DFT results

Crystal & Space group & Case & Method & Remark & Result \\
\hline
single-layer WSe$_{2}$ nanosheet & - & one impact of a neutral 25 eV Ar atom, normal incidence (polar angle 0°), impact parameter 0.1 Å to the highest W atom and 1.84 Å and 1.87 Å to two top-layer Se atoms, slab temperature 0 K, depths below the host's topmost atom, negative above & r2SCAN molecular dynamics & one trajectory, not a mean & depth of the projectile (at 1.2 fs) -3.42 Å; depth of the projectile (at 7.1 fs) -2.77 Å; depth of the projectile (at 13.1 fs) -2.12 Å; depth of the projectile (at 19.2 fs) -1.48 Å; depth of the projectile (at 26.4 fs) -0.84 Å; depth of the projectile (at 42.9 fs) -0.18 Å \\
Rh & Fm-3m, No. 225 & (111) cleavage through a layer of substitutional Ta on Rh sites, Ta coverage 4.0 atoms nm⁻² or 1 per 4 primitive 1×1 cells of the plane, no net cell charge, cut through a 2.19 Å interlayer gap, Ta embedded in the bulk before separation & r2SCAN & r2SCAN probably overstates the clean faces' magnetism & Bader charge of Ta 1.59 e; shortest Ta-Rh distance 2.687 Å; expansion normal to the sheet 0.09 Å \\
the reaction MoO2Br2* → MoOBr2* + O* on Mo(321) precovered with 10.8 H per nm² & - & 1.11 nm² cell & harmonic transition-state theory on rev-vdW-DF2 & this method missed its lab check on clean surfaces' barriers; it may split as it lands; a ligand has nearly left the adsorbed molecule; may be too fast, as any rise to the separated fragments isn't counted; further bonds break past the saddle & log10 of the forward rate constant in s⁻¹ (200 °C) 7.4; log10 of the forward rate constant in s⁻¹ (300 °C) 8.3; log10 of the forward rate constant in s⁻¹ (400 °C) 9.0 \\
HfSi$_{2}$ & Cmcm, No. 63 & $\mathrm{C_{i}}$–$\mathrm{V_{Hf}}$ pair & LAK + defect scattering theory & not checked against measurements & residual resistivity in the dilute limit (averaged over directions) 79.4 μΩ cm per at.% \\
the reaction Ru(C2H5)Cl(CO)3* → RuCl(CO)3* + C2H5* on Al/Ru-terminated RuAl(110) & - & - & rev-vdW-DF2 & - & Ru-C distance in the transition state (breaking bond) 3.14 Å; magnitude of the transition state's imaginary frequency (rigid slab) 122 cm-1; net Bader charge on the adsorbate in the transition state -2.49 e; zero-point correction to the forward barrier -0.06 eV \\
the reaction Al(C2H5)3* → Al(C2H5)2* + C2H5* on Al/Rh-terminated RhAl(110) precovered with 3.0 PF3 per nm² & - & 1.01 nm² cell & harmonic transition-state theory on RPBE//rev-vdW-DF2 & the layer rearranges into a higher form than its reference, and a lower one may exist; may be too fast, as any rise to the separated fragments isn't counted & log10 of the reaction probability per collision from the gas (300 °C, if the layer doesn't block it) -22.1 \\
hexagonal Laves phase YOs$_{2}$ & - & - & RPBE & not checked against measurements; the lattice has imaginary phonons at 295 K in one or more functionals & ballistic conductance per area (across the (0001) plane) 0.873 ×10¹⁵ S/m²; ballistic conductance per area (across the (10-10) plane) 0.583 ×10¹⁵ S/m²; ballistic conductance per area (across the (11-20) plane) 0.592 ×10¹⁵ S/m²; ballistic conductance per area (across the (10-11) plane) 0.706 ×10¹⁵ S/m²; ballistic conductance per area (mean over all planes) 0.728 ×10¹⁵ S/m² \\
bare Al(111) substrate & - & ordered monolayer of the sulfonic acid C10H5F17O3S (R-SO3H → RSO3* + ½ H2, R = 1H,1H,2H,2H-perfluorodecyl) & r2SCAN+rVV10 on rev-vdW-DF2 geometries & not checked against measurements; a thicker slab binds a little more weakly; a small difference, which magnifies errors & reaction energy per added molecule (on going from 2.42 to 2.90 per nm², negative if favourable) -2.9 eV; reaction energy per added molecule (on going from 2.90 to 3.63 per nm², negative if favourable) -4.0 eV \\
BN & F-43m, No. 216 & vanadium substituting for B, spin-polarized, total moment 2 μB at charge state 0 and 3 μB at charge state -1 & HISS & - & mass-weighted displacement ΔQ between the charge states (0/-1) 0.80 amu^½ Å; largest displacement of an atom between the charge states (0/-1) 0.11 Å \\
bond cleavage in N$_{2}$H$_{4}$* yielding NH$_{2}$NH* and H* on the (111) facet of Ir after preadsorption of 1.9 C5H4Et per nm² & - & supercell area of 1.61 nm² & rev-vdW-DF2 & this method missed its lab check on clean surfaces' barriers & activation barrier from the adsorbed reactant 0.75 eV; reverse activation barrier from the separately adsorbed products 0.83 eV \\
an O vacancy near the interface of SiO2 on the polar faces of 4H-SiC (model 3) & - & 0.6 Å into the amorphous SiO2 from interface 2, the C face, (000-1), of 4H-SiC against SiO2, total charge 0, reaction: Si-C + H2O → Si-OH + H-C & r2SCAN+rVV10 + transition-state theory with a kT/h prefactor & one path at one site in one model; the bonds that change differ from those named; may include a change elsewhere in the stack; not checked against measurements & log10 of the zero-point-corrected forward rate per second (at 125 °C) -24.0; log10 of the zero-point-corrected forward rate per second (at 400 °C) -8.7; log10 of the zero-point-corrected reverse rate per second (at 125 °C) -26.1; log10 of the zero-point-corrected reverse rate per second (at 400 °C) -9.9 \\
amorphous In-Ga-Zn oxide (In:Ga:Zn = 1:3:6) & - & Zn atom (bonded to 2 O and 1 H; to 3 O without the defect; 1.48 Å from the defect) at an O vacancy holding one H (charge -1; as H on metal; the missing O was bonded to 1 Ga and 3 Zn; nearest metals Zn at 1.5 Å, Ga at 1.7 Å, Zn at 2.0 Å, Zn at 2.3 Å and Ga at 3.5 Å) & LAK on r2SCAN geometries & such values missed their lab check; a learned potential made the glass; metals trap two of the electrons, and in HSE06 such forms are almost never as stable as charge +1 & quadrupole coupling C_Q of ⁶⁷Zn 13.5 MHz \\
Ti$_{3}$SiC$_{2}$ & P6$_{3}$/mmc, No. 194 & Re diffusion via vacancies, Si-site substitutional–vacancy pair, vacancy also on the Si site & r2SCAN & this method missed its lab check & activation energy of diffusion at a fixed vacancy concentration 1.13 eV \\
(101) surface of α-cristobalite SiO$_{2}$ with 4.9 Q³ silanols/nm² & - & band of the O-H stretch of weakly hydrogen-bonded OH bonded to Si (the higher in wavenumber of 2 such; 3 modes per cell) at the reacting site before the step O-HfCl3* + Me2NNH2 → O-HfCl2(NHNMe2)* + HCl (earlier: HfCl4 binds at O-H and loses Cl as HCl), 1.6 nm² surface cell & r2SCAN+rVV10 & not checked against measurements & infrared intensity (per cell, field normal to the surface) 83 km/mol \\
HfZrO4 & Pc & La on Zr's site next to N on O's site, polar orthorhombic phase, Hf and Zr in alternate (001) planes, charge +1, spin 1/2, on the O site with 2 Hf and 2 Zr at a mean 2.19 Å, about C1 symmetry, nucleus: Zr with 6 O at 1.97 to 2.25 Å and 1 N at 2.17 Å, 2.17 Å from the atom with the most spin & PBEsol on HSE06 geometries & the sign means little, as η is near 1 & quadrupole coupling eQVzz/h of ⁹¹Zr 41.3 MHz \\
the intermediate in the aqueous cleavage of the Si-C bond of Si(OH)2F-CH3 (a cluster model of a low-k organosilicate) by water (helped by NH3) & - & 3 further explicit waters, etchant at 1 mol/L, associative path; at this point: adduct & B3LYP-D4/C-PCM & - & Si-C distance (bond to the leaving group) 1.875 Å \\